cubic RuAl (space group Pm3̄m), vacancy-mediated bismuth diffusion, substitutional on the Ru site, paired with V_Ru; PBEsol on r2SCAN geometries (remark: the same calculation in r2SCAN missed its lab check; may not be converged with the cell's size; an upper bound); extrinsic diffusion activation energy (fixed vacancy concentration): 2.26 eV
product complex of the gas-phase abstraction Ti(CH3CH(CH3)O)4 + OH → Ti(CH3CH(CH3)O)3(CH3C(CH3)O) + H2O, in the doublet electronic state; ωB97X-D3(BJ); S_rel (298 K, 1 bar, separated reactants as zero): -127.3 J/(mol K); length of the additional Ti-O bond between the two reactants: 2.44 Å; Mayer bond order (MBO) of the additional Ti–O bond linking the reactants: 0.32; Hirshfeld fragment charge (first reactant): 0.06 e; sum of atomic spin populations over the first reactant: 0.98
HfB2 (space group P6/mmm), Mg migration by the vacancy mechanism, on Hf's site, paired with a vacancy of Hf; RPBE on r2SCAN geometries (remark: the same calculation in r2SCAN missed its lab check; may not be converged with the cell's size); extrinsic diffusion activation energy (fixed vacancy concentration): 5.86 eV
h-BN (space group P6₃/mmc), beryllium–carbon defect pair (Be_B–C_B), expt. lattice, q = 0, sym. Cs; DFT-PBEsol; smallest bond length r(C–N) at the defect centre: 1.327 Å
unsupported 6-cation-layer slab model of the rutile (P42/mnm) TiO₂ (110) surface, 2×1 cell, bare, 1 Si_Ti per 38 Å² cell, dopants in the outermost cation layer; r2SCAN+rVV10 (remark: this method missed its lab check); energy change on moving Si from the middle of the film to this site (negative if favorable): -0.117 eV per Si
SiMe3Cl adsorbed on fluorinated bixbyite In2O3(111), with 10.1 F per nm², coverage 0.56 per nm², intact; r2SCAN+rVV10 (remark: not checked against measurements; one of several forms of this termination; at best metastable, as a reacted form is lower in r2SCAN+rVV10); E_ads (negative for stable adsorption): -0.92 eV
clean Al(111), band of the Si-Al stretch of Al bonded to two Al, C, N and Si (one mode per cell) at the reacting site after the step SiMe3* → SiMe2* + Me* (earlier: SiMe3(NMe2) dissociates at its bond to NMe2), 1.1 nm² supercell; r2SCAN+rVV10 (remark: not checked against measurements; the product may have lower forms); infrared intensity I⊥ (per cell, field perpendicular to the surface plane): 0.2 km/mol
4H-SiC (space group P6₃mc), gallium–oxygen defect pair (Ga_Si–O_C), 4H, q = -1, sites: C (4 Si at 1.89 Å) and Si (4 C at 1.89–1.90 Å); DFT-r2SCAN (remark: such values missed their lab check); initial-state Si 2p BE shift vs. pristine bulk (one atom, 4.1 Å from defect center): -0.48 eV